Formula & Space group & Theory & Result \\
\hline
tetragonal GaMnZn & No. 129 & DFT (r2SCAN) & crystal density 6.80 g/cm^3; crystal binding energy relative to isolated atoms 2.56 eV/atom; Fermi-level density of states 0.424 per eV per atom \\
trigonal CrCuF6 & No. 163 & r2SCAN+U & crystal density 4.48 g/cm^3; energy relative to the most stable decomposition products 19 meV/atom \\